formula, space group, system, functional, calculated smallest valence-to-conduction band gap at the same k-point [eV]
MgCN2, R-3m, "+3% uniaxial strain along [0001], other dimensions held", DFT-LDA, 4.427
SnGeSSe, R3m, +4.5% biaxial strain in the (0001) plane, HSE, 0.562